Calculated properties

When LiScTaCoCu2Al3 (Pm) is calculated with PET-OMat-S (machine-learned potential), the lowest optical phonon at the zone centre (negative if imaginary) is 109.1 cm⁻¹.
When arsenopyrite-type iridium dinitride is calculated with TM, the electron effective mass is 1.47 m_e.
When NiCo4Ge2 (R-3m) (+1.5% biaxial strain in the (0001) plane) is calculated with DFT (r2SCAN) (remark: doubtful), the volume is 12.3 Å³/atom.
When the scandium bismuth oxide Sc3BiO (Pm-3m) is calculated with LAK, the volume is 18.9 Å³/atom.
We ran TPSSh on C10H6Se2 (P-1) (at 0.5 GPa) and found that its computed band gap is 2.92 eV.
We ran DFT (PBEsol) on intermetallic Co3Mn2Al2Ni (P-4m2) and found that its magnetic moment is 1.12 μB/atom.
We ran DFT (r2SCAN) on intermetallic Ta4Nb5 (P-3m1) and found that its bulk modulus is 189 GPa.
We ran TASK on the magnesium scandium manganese sulfide Mg2Sc2MnS6 (C2/m) and found that its magnetic moment is 0.45 μB/atom.